Simulation summary

Q: What does Boltzmann equation in r2SCAN give for BaNb8O14 in Pbam?
A: The wave-like tunneling fraction of the lattice thermal conductivity at 300 K from the Boltzmann transport equation with r2SCAN is 6.85 %, the κ_ph anisotropy ratio (max/min, 300 K, r2SCAN-BTE) is 1.46, the smallest principal value of the lattice thermal conductivity tensor at 300 K from the Boltzmann transport equation with r²SCAN is 5.38 W m⁻¹ K⁻¹, the r2SCAN BTE mode-averaged phonon linewidth normalized by frequency at 300 K is 1.25 % and the orientation-averaged phonon thermal conductivity at 300 K from r²SCAN Boltzmann transport calculations is 6.52 W m⁻¹ K⁻¹.

Q: What does r2SCAN give for K2BeSe2 in Ibam?
A: The atomic volume is 27 Å3/atom.

Q: What does r2SCAN give for LaGdO2 in R-3m?
A: The crystal density is 8.55 g/cc, the energy above the convex hull of competing phases is 32 meV atom⁻¹, the cohesive energy per atom is 6.47 eV atom⁻¹ and the electronic DOS g(E_F) is 0.29 per eV per atom.

Task: estimate the r2SCAN+U result for pyroxene SrCoGe2O6.
Answer: largest local moment 2.64 Bohr magnetons, J_s 0.00 T and FM stabilisation energy against the most favourable competing order -3 meV per magnetic atom

Task: estimate the r2SCAN result for orthorhombic strontium palladium arsenide SrPd5As3 in Cmcm.
Answer: bulk elastic modulus 115 GPa

Q: What does phonons at Γ and the response to a field (r2SCAN+rVV10) give for tetragonal As4 Cd2 Ge1 Si1 in I-4?
A: The total (electronic + ionic) dielectric constant passed to AMSET is 15.0 and the effective polar-optical-phonon (POP) energy is 25 meV.

Q: What does r2SCAN+rVV10 give for the (010) surface of orthorhombic ordered CdSe0.75S0.25 in Pmn2_1?
A: The ionization potential is 6.0 eV.

Q: What does r2SCAN give for the (010) surface of orthorhombic zinc titanium oxide Zn3Ti2O7 in Cmc2_1?
A: The surface energy σ is 1.1 J m-2.